Compound, Symmetry, Case, Theory, Result, experimental value
ordered CdSe₀.₇₅S₀.₂₅, Pmn2₁, Sn-for-Se substitution, "the study of a defect (r2SCAN+rVV10, along one configuration coordinate)", "width of the defect's emission band at half its height, at 300 K 0.41 eV; defect's Huang-Rhys factor 50.0", -
CrScO₃, Pnma, -, r2SCAN+U, shear modulus 107 GPa; Young's modulus 275 GPa, -
Nb₃Se₄, P6₃/m, (101̄0) slab, the study of adsorption in BEEF-vdW (on RPBE's structures), spread of the adsorption energy of O over BEEF-vdW's ensemble 0.20 eV, -
γ-Nb₄N₃, -, -, r2SCAN, density 8.25 g/cm³; energy above competing phases 80 meV/atom; cohesive energy 6.85 eV/atom; states at Fermi level 0.36 per eV per atom, "NbN0.75 (alloy, tetragonal, I4/mmm): density 8.32 g/cm³ (300 K, 42.9 at.% N)"
AgIn3Sb2Te2, P-4m2, interstitial Cl, "the study of a defect (r2SCAN+rVV10, against HSE06's band edges)", "defect's formation energy in mid-gap, under the growth that favours it 1.84 eV; interstitial's formation energy in mid-gap, from its element 0.03 eV", -
La4Ag3Ga, Pmm2, -, r2SCAN, theoretical band gap 0.00 eV, -
Ag2InGaSeS3, P1, -, HSE06, theoretical band gap 1.66 eV, -
Hf₃C₂O, C2/m, -, r2SCAN+rVV10, volume 12.2 Å³ per atom, -
Mo₂Hg₂TeO₉, P2₁/c, -, r2SCAN+rVV10, magnetic moment 0.00 μB per atom, -
wurtzite-derived Zn₂PN₃, -, -, r2SCAN, electron effective mass 0.34 electron masses, -
chalcopyrite SnCdSb₂, -, -, r2SCAN+rVV10, elongation of the equilibrium shape 1.01; flatness of the equilibrium shape 1; share of the equilibrium shape on its main form of face 30 %; mean surface energy of the equilibrium shape 0.578 J/m²; formation energy of a 5 nm particle 0.099 eV per atom; sphericity of the equilibrium shape 0.97, -
Zr3SnC, Pnma, no spin, r2SCAN+rVV10, theoretical band gap 0.00 eV, -